First-principles data

| crystal | symmetry | system | functional | result |
|---|---|---|---|---|
| tetragonal KGdHfO4 | P-42_1m | - | r²SCAN | shear modulus G 46 GPa; tensile modulus 119 GPa |
| RuIr2Ge7 | I4/mmm | (111) surface | r²SCAN | work function φ 4.49 eV |